Q: What does DFT-r2SCAN give for a B interstitial defect (B_{i}) in ditantalum nitride [P-31m] (alternative low-energy B site with 6 Ta + 1 N neighbours, host N atoms pushed off their lattice sites, 2.09 Å from the closest ideal Ta site)?
A: The partial charge on boron from Bader analysis is -1.65 e and the volume of the B atom's Bader basin is 10.5 Å3.

Q: What does r2SCAN + T-matrix and Boltzmann transport give for an Y dopant on a B site (YB) in zinc-blende boron arsenide (+2 charge state, Y displaced from the lattice site on relaxation, without phonon–carrier scattering) (remark: this method missed its lab check on dopants that give free carriers; rough, as its electronic state depends on the k-points; sensitive to a small gap between the defect's levels)?
A: The phonon thermal conductivity at 300 K and a defect density of 1 × 10¹⁷ cm⁻³ is 1400 W m⁻¹ K⁻¹, the lattice thermal conductivity (LTC) with 1 × 10^18 defects/cm^3 at T = 300 K is 1040 W m⁻¹ K⁻¹, the lattice thermal conductivity κl (300 K, 1e19 defects/cm³) is 353 W m⁻¹ K⁻¹ and the κ_latt(300 K) at a defect concentration of 1×10²⁰ cm⁻³ is 81.7 W m⁻¹ K⁻¹.

Task: estimate the RPBE on r2SCAN geometries result for dissolved Ir in TaN [P-62m] (rich limits set by the pure elements or spontaneous vacancies, ignoring other compounds) (remark: the same calculation in r2SCAN missed its lab check; may not be converged with the cell's size; this route is in doubt).
Answer: equilibrium Ea for Ta-vacancy-assisted diffusion from the ground-state site, Ta-rich 5.28 eV and N-rich equilibrium activation enthalpy of diffusion via V_Ta, with its most stable site as the zero of energy 3.31 eV

Q: What does DFT-r2SCAN give for an O atom (bonded to 3 In; 3.20 Å from the defect) at interstitial H (charge -1; as H on metal; nearest metals In at 1.8 Å, In at 2.0 Å, In at 3.0 Å, In at 3.4 Å and Ga at 3.5 Å) in amorphous In-Ga mixed oxide with a molar In-to-Ga ratio of 2:1 (remark: such values missed their lab check; a learned potential made the glass; usually not the lowest form at this charge; includes a lasting rearrangement of the glass)?
A: The ¹⁷O C_Q is 5.14 MHz and the asymmetry parameter of the nuclear quadrupole interaction is 0.51.

Task: estimate the r2SCAN with semicore states result for a Zn atom (bonded to 4 O at 1.89 to 2.09 Å) in amorphous In-Zn oxide (In:Zn = 5:1) (defect-free, quenched sample 7) (remark: such values missed their lab check; a learned potential made the glass).
Answer: electric quadrupole interaction constant C_Q(⁶⁷Zn) 26.7 MHz

Q: What does r2SCAN+rVV10 give for one Ga adatom on 4H-polytype SiC(0001) with every top Si capped by one H (remark: this method missed its lab check on barriers; may depend on the cell and k-mesh)?
A: The activation energy for adatom hopping along the easiest direction is 0.033 eV.

Task: estimate the DFT-HSE06 result for a Mn dopant on a La site (MnLa) in A-lanthanum oxide (charge +1, spin 3/2, about Cs symmetry, nucleus: O with 1 Mn at 1.83 Å and 3 La at 2.54 to 2.61 Å, 1.83 Å from the atom with the most spin) (remark: this charge is never the stable one).
Answer: Fermi contact hyperfine coupling a_iso of ¹⁷O -10.7 MHz, anisotropic part b of the ¹⁷O hyperfine interaction (A∥ = a_iso + 2b) 3.87 MHz, ¹⁷O NQCC 1.57 MHz, nuclear quadrupole coupling asymmetry η 0.39, spin density integrated over the atom's Voronoi cell 0.069 electrons and atomic s spin population ρs (PAW sphere) 0.003 electrons

Task: estimate the r2SCAN ΔSCF on r2SCAN+rVV10 geometries result for an N atom (in a molecule with no bond to the surface; bonded to 2 C) of intact adsorbed 1,2,4-triazole on α-cristobalite SiO2 (101) with a trimethylsiloxy grafting density of 2.4 nm⁻² and a surface OH density of 2.4 nm⁻² (areal coverage of 0.61 per square nanometer) (remark: not checked against measurements; one of several forms of this termination).
Answer: core-level N 1s binding-energy shift (relative to N bonded to 2 C in gaseous triazole) -0.97 eV, initial-state part of the N 1s shift (relative to N bonded to 2 C in gaseous triazole) -0.01 eV and final-state (screening) part of the N 1s shift (relative to N bonded to 2 C in gaseous triazole) -0.96 eV